Computed values

Calculations on the Rh3Ti2 (001) surface [I4/mmm] (7.5 Å thick film) with r2SCAN+rVV10 yield a work function Φ of 4.5 eV.